compound, symmetry, case, method, computed VBM–CBM gap [eV]
SrPb2Te3, P-3m1, "(11-20) surface, 11.5 Å film", HISS, 1.47